one adsorbed Al atom at an A-type step (square microfacet) of Al(111) with an alternating Al–W step edge / DFT-PBEsol (remark: the adatom is metastable, as it's lower once it enters or rearranges the surface; probably depends on the cell's size; the added element's arrangement is assumed) / nearest-neighbour distance to W at the foot of the step: 2.63 Å / Bader charge at the foot of the step: 0.30 e / magnitude of the Hirshfeld spin moment at the step's foot: 0.00 μB
a single Sn adatom on W(211) / DFT-PBEsol / minimum adatom–W distance in the ground-state adsorption geometry: 2.83 Å / height h at the preferred adsorption site, above the top atom of the clean surface: 1.49 Å / Bader charge at the preferred adsorption site: -0.12 e / absolute Hirshfeld spin moment of the adatom at its most stable site: 0.00 μB